Calculated properties

## LaPdSb [P6_3/mmc, #194]
r2SCAN+rVV10 results
bulk modulus B: 84 GPa

## Ca3NbO6 [P21/c]
r²SCAN results
remark: In frozen waves, with the same functional and other k-points, the mode nearest to the one at 319i cm⁻¹ lies at 286i, so that frequency is doubtful; In frozen waves, with the same functional and other k-points, the mode nearest to the one at 130i cm⁻¹ lies at 113i, so that frequency is doubtful
bulk modulus B: 117 GPa

## Bi2Fe2Ga2O9 [Pbam, #55]
r2SCAN+U results
bulk modulus B: 94 GPa

## ZrCo6Ge6 [P6/mmm]
r²SCAN results
bulk modulus B: 186 GPa

## LaZnTl [P6_3/mmc, #194]
r²SCAN results
bulk modulus B: 57 GPa

## A15 Nb3Si
r²SCAN results
remark: In frozen waves, with the same functional and other k-points, the mode nearest to the one at 43i cm⁻¹ lies at 28, so that frequency is doubtful
bulk modulus B: 188 GPa

## monoclinic ZrO2
r²SCAN results
bulk modulus B: 176 GPa
lab value: bulk modulus = 210 GPa (ZrO2 type, 7-coordinated)

## CaTa2O6 [Pm-3, #200]
r²SCAN results
bulk modulus B: 171 GPa

## Ga3BN4 [Cm, #8]
r²SCAN results
bulk modulus B: 217 GPa

## α'-Sr2SiO4 [Pnma]
r²SCAN results
bulk modulus B: 87 GPa

## Ir(SO4)2 [C2/m, #12]
r2SCAN+rVV10 results
remark: In frozen waves, with the same functional and other k-points, the mode nearest to the one at 432i cm⁻¹ lies at 364i, so that frequency is doubtful
bulk modulus B: 17 GPa

## Pd7Ge [Fm-3m, #225]
r²SCAN results
bulk modulus B: 182 GPa